When the band of the bend of OH bonded to Si (mixed with the antisymmetric Si-O stretch of OH bonded to Si; the 3rd highest in wavenumber of 4 such; one mode per cell) at the reacting site before the step O-H* + HfCl4 → O-HfCl3* + HCl on amorphous SiO₂ with 4.1 OH/nm² (1.5 nm² per periodic cell) is calculated with PBEsol (remark: not checked against measurements; one small patch, and a learned potential made the glass), the infrared intensity (per cell, field normal to the surface) is 31 km/mol.

When the band of the Mo-O stretch of O bonded to Mo and Si (mixed with the Si-O stretch of O bonded to Mo and Si; motion of the slab's own bonds; one mode per cell) at the reacting site after the step O-H* + MoO2Cl2 → O-MoO2Cl* + HCl on Si(100)-(2×1) with coadsorbed OH and H (one pair per dimer, all OH along one edge of the dimer row) (1.2 nm² per periodic cell) is calculated with r2SCAN+rVV10 (remark: not checked against measurements; this method's intensities are noisy on Si and Ge, and weak ones by twofold or more; the product may have lower forms), the infrared intensity (per cell, field normal to the surface) is 0.4 km/mol.